ditantalum nitride (space group P-31m), Ti dissolved, rich limits set by the pure elements or spontaneous vacancies, ignoring other compounds / RPBE on r2SCAN geometries (remark: the same calculation in r2SCAN missed its lab check) / equilibrium activation energy Q for diffusion via Ta vacancies in the Ta-rich limit, measured from its lowest-energy site: 5.62 eV / N-rich equilibrium activation enthalpy of diffusion via V_Ta, with its most stable site as the zero of energy: 4.45 eV